Simulation summary

gaseous GeCl3(NHMe), name: trichloro(methylamino)germane | ωB97M-V//ωB97X-D3(BJ) | N 2p share of the orbital emptied by vertical ionization: 74 % | H 1s share of the orbital emptied by vertical ionization: 10 % | Cl 3p share of the orbital emptied by vertical ionization: 8 % | root-mean-square radius of the orbital emptied by vertical ionization: 1.5 Å
alpha-quartz SiO2 in P3221, N on O's site next to P on Si's site, charge 0, C1 symmetry, local vibrational mode: the 2nd highest of 3, mostly of atoms other than the defect's N and P, in a phonon gap | PBEsol at r²SCAN's lattice (remark: its lab check passed, but had no case like this) | harmonic wavenumber: 995 cm-1
cubic W in #229, sheared along [-1-11] on (112) with all other stress components relaxed to a constant 2 GPa hydrostatic tension, stress and strain in excess of their hydrostatic values | GGA-PBEsol | true shear stress (at 1.4% shear strain): 2.22 GPa | true shear stress (at 3.5% shear strain): 5.49 GPa | true shear stress (at 7% shear strain): 10.4 GPa | true shear stress (at 10.5% shear strain): 14.4 GPa | true shear stress (at 14% shear strain): 17.0 GPa | true shear stress (at 17.5% shear strain): 18.0 GPa
amorphous Si3N4 with 4.3 NH2 and 4.3 NH per nm², trichloro(propyl)silane adsorbed, 1.16 nm² cell | transition-state theory on ωB97M-V//r²SCAN+rVV10 (remark: not checked against measurements; one patch of a glass that a learned potential made; the slab has a lower form) | Arrhenius activation energy of molecular desorption (250 °C): 0.64 eV | log10 of the rate constant of molecular desorption in s⁻¹ (150 °C): 9.8 | log10 of the rate constant of molecular desorption in s⁻¹ (250 °C): 11.2 | log10 of the rate constant of molecular desorption in s⁻¹ (350 °C): 12.2 | log10 of the rate constant of molecular desorption in s⁻¹ (450 °C): 12.9
amorphous InGaZnO4 with 6.9 OH per nm², inhibitor layer of (dimethylamino)trimethylsilane (bound by SiMe3(NMe2) + H* → SiC3H9* + C2H7N), 1.16 nm² cell | optB88-vdW//r²SCAN+rVV10 (remark: r2SCAN+rVV10 missed its lab check on layers' densities and losses; one patch of a glass that a learned potential made; the slab has a lower form) | reaction energy per added molecule (from 0 to 0.9 per nm²): -1.11 eV | reaction energy per added molecule (from 0.9 to 1.7 per nm²): -1.04 eV | reaction energy per added molecule (from 1.7 to 2.6 per nm²): -1.06 eV | reaction energy per added molecule (from 2.6 to 3.4 per nm²): -0.59 eV | reaction energy per added molecule (from 3.4 to 4.3 per nm²): 0.54 eV
indium gallium oxide (amorphous, 3 In per 1 Ga), O atom (bonded to 2 In and 1 Ga; 3.28 Å from the defect) at interstitial H (charge +1; as a hydroxyl; nearest metals In at 2.6 Å, In at 2.7 Å, In at 2.8 Å, Ga at 2.9 Å and In at 3.5 Å) | r2SCAN meta-GGA (remark: such values missed their lab check; a learned potential made the glass) | quadrupole coupling C_Q of ¹⁷O: 5.64 MHz | field-gradient asymmetry η: 0.20
oxygen-vacancy–nitrogen complex near the interface of an amorphous Al2O3 film on amorphous InGa3Zn2O8, at a depth of 0.4 Å in amorphous Al2O3 from interface 2 | HSE06 hybrid DFT (remark: one site in one model; includes a wider rearrangement of the stack; not checked against measurements) | binding energy (positive if bound) relative to a free N atom (charge +1 before and after): 5.84 eV
hexagonal Ru in #194, self-supporting film (orientation (0001), thickness 1.07 nm), slab of 5 atomic layers, ordered N adlayer (7.9 atoms/nm²) on the top surface | r2SCAN meta-GGA | height of N above the film's highest atom: 1.05 Å | shortest distance from adsorbed N to Ru: 1.89 Å
Cl substituting for Si at the tetragonal MoSi2(110)/N-terminated TiN(111) coincidence interface, areal solute density 1/0.71 nm⁻², commensurate 4:9 surface cells, θ = 0.1°, ε(TiN) = 0.9%, 0.6% | r2SCAN meta-GGA (remark: not checked against measurements; an idealized interface, with no sites tried inside the TiN; the fracture surfaces are metastable) | free-surface segregation energy from a substitutional site in bulk MoSi2 (negative if bound) (solute on the TiN fracture surface): -4.04 eV
β-SiC, Zn_Si defect, lowest-energy structure taken separately for each charge | DD-r²SCAN (remark: not checked against measurements) | lowest principal value of the elastic dipole (positive if it expands the crystal) (charge 0): 5.1 eV | middle principal value of the elastic dipole (positive if it expands the crystal) (charge 0): 5.2 eV | highest principal value of the elastic dipole (positive if it expands the crystal) (charge 0): 12.3 eV
MgCl2 (10-14) surface, reaction Mg(CH3)* + Cl* + CH4(g) → Mg(CH3)2* + HCl(g) at a top Mg atom (originally bonded to 5 Cl), surface area of 1.56 nm² per cell | r²SCAN+rVV10 (remark: not checked against measurements) | reaction energy of the ligand's uptake: 2.90 eV
diamond cubic Si in #227, interstitial Zr (Zr_i) diffusion, path: the lowest for long-range travel, charge +1 | HSE06 hybrid DFT (remark: a change of spin could lower the barrier) | migration barrier: 2.58 eV
NO-covered Rh(111), in-plane cell area 1.01 nm² | r²SCAN+rVV10//rev-vdW-DF2 (remark: lies above a mixture of thinner and denser layers in rev-vdW-DF2; the slab's lower magnetic state isn't used) | mean adsorption energy per adsorbate (negative if bound) (13.9 per nm²): -2.14 eV
a Si dangling bond (backed by two Si and one O) with B in place of the Si near the interface of HfO2 on Si(001), 0.5 Å into the Si from interface 1, the upper (001) face of Si against HfO2 | r2SCAN meta-GGA (remark: one site in one model; not checked against measurements) | passivation reaction energy (negative if exothermic) exchanging atoms with α-rhombohedral B and Si (Fermi level at mid-gap of Si): 0.03 eV
MoI4 on Si-terminated h-MoSi2(10-11) | detailed balance with unit sticking on optB88-vdW//rev-vdW-DF2 (remark: the same calculation in rev-vdW-DF2 missed its lab check on binding energies; the surface itself rearranges) | log10 of the desorption rate constant in s⁻¹ (200 °C): -16.5 | log10 of the desorption rate constant in s⁻¹ (300 °C): -10.3 | log10 of the desorption rate constant in s⁻¹ (400 °C): -6.0
Be-Ge co-doped wurtzite AlN with 8.33% Be and 8.33% Ge on the cation sites, fully relaxed, single Al40Be4Ge4N48 SQS | r2SCAN meta-GGA | longitudinal sound speed along c at open circuit: 10.63 km/s